According to r2SCAN+rVV10, α-cristobalite SiO$_{2}$(101) (4.9 single silanols per nm²) with adsorbed SF$_{4}$ (coverage 0.61 per nm², intact) has a length of the shortest O-H···F H-bond, measured from the surface H atom to the acceptor of 1.80 Å and a largest S-F bond length change, adsorbed minus free molecule of 0.135 Å.
At the r2SCAN+rVV10 level, disilazane adsorbed on hydroxylated α-Al2O3(0001), with 15.3 bridging OH per nm² (coverage 0.73 per nm², intact) shows a N-H(ads)···O hydrogen bond length (shortest, H···O) of 2.02 Å and a largest N-H bond length change, adsorbed minus free molecule of 0.010 Å.
According to r2SCAN+rVV10, adsorbed CF$_{3}$COOH on the O-terminated TiN(111) surface, where O fully occupies the next N layer and every third O carries one H (coverage 1.08 per nm², intact) (remark: an idealized termination) has a shortest O-H···O hydrogen bond length, from the adsorbate's H to the acceptor of 1.51 Å, a largest O-H bond length change, adsorbed minus free molecule of 0.064 Å, a largest C-O bond length change, adsorbed minus free molecule of -0.029 Å and a largest C-F bond length change, adsorbed minus free molecule of 0.013 Å.
At the r2SCAN+rVV10 level, Si$_{2}$Cl$_{6}$ adsorbed on Si(100)-(2×1) with one OH and one H per dimer, all OH on the same side of the row (coverage 0.85 per nm², intact) shows a length of the shortest O-H···Cl H-bond, measured from the surface H atom to the acceptor of 2.56 Å, a largest Si-Si bond length change upon adsorption of 0.028 Å and a largest Si-Cl bond length change, adsorbed minus free molecule of 0.020 Å.